hydroxylated MgO(111) surface (13.1 bridging OH per nm²) after adsorption of 6.6 HCl per nm², lateral cell area of 0.92 nm² by r²SCAN+rVV10 (remark: a rebuilt layer, which a real surface needn't reach) → shift of the vacuum level from the unmodified surface, relative to the potential deep in the slab 3.92 eV
aqueous half-reaction [TiCl3(OH)(H2O)2] + e⁻ ⇌ [TiCl3(OH)(H2O)2]⁻ by PBE0-D3(BJ)/SMD//B3LYP-D4 with 12 explicit outer waters (remark: the method's mean absolute error on like measurements is 0.19 V) → standard electrode potential vs SHE 0.08 V
amorphous In-Ga-O with In:Ga = 1:2, O atom (bonded to 2 In and 1 Ga; 2.90 Å from the defect) at an O vacancy holding one H (charge +1; as H on metal; the missing O was bonded to 2 In and 1 Ga; nearest metals Ga at 1.7 Å, In at 2.1 Å, In at 2.3 Å, Ga at 3.4 Å and Ga at 3.5 Å) by r²SCAN (remark: such values missed their lab check; a learned potential made the glass) → ¹⁷O C_Q 4.74 MHz, asymmetry parameter of the nuclear quadrupole interaction 0.52
zincblende indium phosphide (F-43m), O–H complex (O_P–H_i), charge +1, spin 1/2, about C3v symmetry, nucleus: In with 1 H at 2.42 Å and 3 P at 2.54 Å, 2.42 Å from the atom with the most spin by HSE06 (remark: this charge is never the stable one; the isotropic part lacks core polarization) → indium-115 isotropic HFC constant 1215 MHz, axial component of the ¹¹⁵In hyperfine tensor, (A∥ − a_iso)/2 130 MHz
copper (111) (clean starting surface, added iodine coverage 6.1 nm⁻²), recoil ejection of CuI from the surface, kick along the outward normal to the group CuI as a whole with ligands that it shared with its neighbours, which has 9 Cu-Cu and 2 I-Cu bonds to the surface and whose Cu lies 2.22 Å below the highest atom, 0.66 nm² cell at 0 K by r²SCAN molecular dynamics (remark: this method missed its lab check on differences between elements' cohesive energies; it passes close to another atom; the threshold for a recoil of one of its atoms alone could be quite different) → threshold recoil energy Eth 5.85 eV, ratio of threshold recoil energy to frozen-atom removal energy 1.26
Ga diffusion along the Σ5 (210)[001] symmetric tilt grain boundary in fcc Rh by PBEsol (remark: the same calculation in r2SCAN missed its lab check) → Q along [001] (formation + migration) 1.95 eV, Q along [1-20] (formation + migration) 2.56 eV, activation energy difference relative to bulk diffusion, along the easiest direction -1.76 eV, effective boundary activation energy with segregation, Qgb + E_seg, minus the bulk activation energy (lowest-Q direction) -2.28 eV
anatase TiO2 with 4 P for Ti and 1 Ti vacancy in 12 formula units, lowest arrangement found, stress-free, space group P1, the ideal anatase cell's axes a ≤ b, single domain at 0 K and fixed strain by r²SCAN+rVV10 with PBEsol's Born charges and ε∞ (remark: this method missed its lab check; the anatase cell is partly reconstructed) → differential permittivity along b averaged over fields from −1 to +1 MV/cm 26.7, induced polarization along b at 1 MV/cm (stiffer sense) 2.17 μC/cm², energy-storage density W at E = 1 MV/cm (E ∥ b, stiffer polarity) 1.07 J/cm³, induced dipole moment per unit volume at 1 MV/cm along the dielectrically softer sense of b 2.37 μC/cm², b-axis energy storage density (ESD) at 1 MV/cm in the softer sense 1.20 J/cm³
c-boron nitride, Be–Mg complex (Be_B–Mg_B), charge -1, spin 1/2, about Cs symmetry, nucleus: Be with 4 N at 1.64 to 1.67 Å, part of the defect, 1.64 Å from the atom with the most spin by HSE06 → isotropic part of the beryllium-9 hyperfine coupling tensor 5.08 MHz, axial component b of the beryllium-9 hyperfine tensor (A∥ = A_iso + 2b) -1.00 MHz, beryllium-9 nuclear quadrupole coupling constant (NQCC) 0.62 MHz, nuclear quadrupole coupling asymmetry η 0.12, N↑ − N↓ in the atom's Voronoi cell 0.002 electrons, site-projected net spin of s character (PAW sphere) -0.004 electrons
the gas-phase ligand exchange Hf(CH3O)2(CH3)2 + Al(CH3)3 → Hf(CH3O)(CH3)3 + Al(CH3O)(CH3)2 by PBE0-D3(BJ)//ωB97X-D3(BJ) (remark: not checked against measurements) → 298 K reaction enthalpy 49.5 kJ mol⁻¹
H-covered Ge(110), reaction GeH3(g) + H* → GeH4(g) (abstraction by a radical) at a surface Ge atom, 1.36 nm² cell by r²SCAN+rVV10 (remark: this method missed its lab check on barriers; no saddle was found) → activation energy from the start of the reaction path 0.00 eV, max(Ej − Ei) over all states i and later states j of the reaction path, including the desorbed state 0.16 eV
m-zirconia, La–H complex (La_Zr–H_i), charge -1, spin 1/2, about C1 symmetry, nucleus: O with 3 Zr at 2.13 to 2.21 Å and 1 La at 2.43 Å, 2.2 Å from the atom with the most spin by HSE06 (remark: this charge is never the stable one) → isotropic hyperfine interaction with the oxygen-17 nucleus -1.50 MHz, ¹⁷O anisotropic hfi parameter (A∥ − a)/2 -3.74 MHz, nuclear quadrupole coupling constant of ¹⁷O 0.98 MHz, nuclear quadrupole coupling asymmetry η 0.53, N↑ − N↓ in the atom's Voronoi cell 0.049 electrons, atomic p spin population ρp (PAW sphere) 0.009 electrons
SiH3CH3 on Si-terminated PtSi(011) (cell axes b < a < c) pre-covered with 6.3 Cl/nm², simulation cell of 1.58 nm² in the surface plane by rev-vdW-DF2 (remark: this method missed its lab check on clean surfaces; the surface itself rearranges) → surface binding energy of the adsorbate, Eb (negative if bound) -0.22 eV, adsorption energy relative to that on the clean surface (positive = destabilized) 0.09 eV